Compound & Space group & Case & Functional & Result \\
\hline
V$_2$TaSn & Cmcm & (001) in-plane biaxial strain of -2.25%, no out-of-plane cell relaxation & PBEsol & density of states N(E) averaged over approximately E$_F$ ± 0.2 eV 0.847 states/eV per atom; ΔE vs. the undeformed cell 21.09 meV/atom; average in-plane stress (tensile positive) -9.995 GPa \\
ordered Hf$_{0.25}$Ti$_{0.75}$Zn & I4/mmm & - & HSE06 & density of states N(E) averaged over approximately E$_F$ ± 0.2 eV 0.590 states/eV per atom \\
NiAs-type AlAs & P63/mmc & +2.4% biaxial strain in the (0001) plane, other dimensions held & LDA & density of states N(E) averaged over approximately E$_F$ ± 0.2 eV 0.194 states/eV per atom; Fermi velocity averaged over the Fermi surface 7.020 10⁵ m/s; ΔE vs. the undeformed cell 12.23 meV/atom; average in-plane stress (tensile positive) 4.503 GPa \\
NbRh & P4/mmm & +0.8% biaxial strain in the (100) plane & LDA & density of states N(E) averaged over approximately E$_F$ ± 0.2 eV 0.811 states/eV per atom; Fermi velocity averaged over the Fermi surface 6.202 10⁵ m/s; ΔE vs. the undeformed cell 2.817 meV/atom; average in-plane stress (tensile positive) 3.749 GPa \\
NbPt2 & I4/mmm & - & HSE06 & density of states N(E) averaged over approximately E$_F$ ± 0.2 eV 0.346 states/eV per atom; Fermi velocity averaged over the Fermi surface 5.995 10⁵ m/s; G$_H$ 86.70 GPa; polycrystalline Young's modulus (Hill) 234.4 GPa; elastic stiffness constant C$_{11}$ 323.3 GPa; elastic stiffness constant C$_{12}$ 272.1 GPa \\
HfGe$_3$Zr$_4$N$_2$ & Fmmm & - & HSE03 & density of states N(E) averaged over approximately E$_F$ ± 0.2 eV 0.598 states/eV per atom \\
CuIn & P63/mmc & - & WC & density of states N(E) averaged over approximately E$_F$ ± 0.2 eV 0.438 states/eV per atom; Fermi velocity averaged over the Fermi surface 10.25 10⁵ m/s \\
V$_6$WGe & Pm$\bar{3}$ & - & r2SCAN+SOC & density of states N(E) averaged over approximately E$_F$ ± 0.2 eV 0.775 states/eV per atom \\
Ta$_2$Mo$_3$Ni & R$\bar{3}$m & - & PBEsol & density of states N(E) averaged over approximately E$_F$ ± 0.2 eV 1.205 states/eV per atom; G$_H$ 76.93 GPa; polycrystalline Young's modulus (Hill) 209.0 GPa; elastic stiffness constant C$_{11}$ 369.2 GPa; elastic stiffness constant C$_{12}$ 219.7 GPa; elastic stiffness constant C$_{13}$ 156.8 GPa \\
Ti$_2$AlC & R$\bar{3}$m & (11$\bar{2}$0) in-plane biaxial strain of -1.5% & PBEsol & density of states N(E) averaged over approximately E$_F$ ± 0.2 eV 0.363 states/eV per atom; Fermi velocity averaged over the Fermi surface 3.964 10⁵ m/s; ΔE vs. the undeformed cell 6.560 meV/atom; average in-plane stress (tensile positive) -5.224 GPa \\
Ti3VC2Sb2 & P3m1 & - & HSE12 & density of states N(E) averaged over approximately E$_F$ ± 0.2 eV 0.350 states/eV per atom \\
CaLa$_2$Ru & R$\bar{3}$m & - & HSE06 & density of states N(E) averaged over approximately E$_F$ ± 0.2 eV 0.569 states/eV per atom; Fermi velocity averaged over the Fermi surface 2.934 10⁵ m/s; G$_H$ 11.45 GPa; polycrystalline Young's modulus (Hill) 29.74 GPa; elastic stiffness constant C$_{11}$ 54.28 GPa; elastic stiffness constant C$_{12}$ 18.58 GPa \\
Mg$_2$PtSi & P6$_3$/mmc & with the lattice vectors of Mg$_2$PtAl & PBEsol & density of states N(E) averaged over approximately E$_F$ ± 0.2 eV 0.256 states/eV per atom \\
MnP-type PdSi & Pnma & -1% biaxial strain in the (001) plane & LDA & density of states N(E) averaged over approximately E$_F$ ± 0.2 eV 0.272 states/eV per atom; ΔE vs. the undeformed cell 2.164 meV/atom; average in-plane stress (tensile positive) -2.399 GPa \\
VNi$_2$Al$_3$ & P4/mmm & - & r2SCAN & density of states N(E) averaged over approximately E$_F$ ± 0.2 eV 0.426 states/eV per atom; direction-averaged Drude plasma frequency 4.282 eV; intraband plasma energy for polarisation parallel to the basal plane 4.115 eV; ħω_p,c 4.598 eV; direction-averaged ρλ 13.33 10⁻¹⁶ Ω m²; in-plane ρ$_0$ × λ (⊥ c) 13.92 10⁻¹⁶ Ω m² \\
InAl$_3$N$_3$As & Pm & - & r2SCAN & density of states N(E) averaged over approximately E$_F$ ± 0.2 eV 0.050 states/eV per atom \\